First-principles data

* clean β2(2×4)-reconstructed GaAs(001), neutral S atom on As's site, surface cell area 2.55 nm²: r2SCAN+rVV10 (remark: the reference has a trapped carrier, so it depends on that one's depth) average bond length between S in the outermost atomic layer and its host neighbors 2.39 Å, mean length of the S atom's bonds to the host (in the third atomic layer (a fourfold site)) 2.44 Å, average bond length between S and its host neighbors in the fifth atomic layer 2.45 Å, mean length of the S atom's bonds to the host (in the seventh atomic layer) 2.46 Å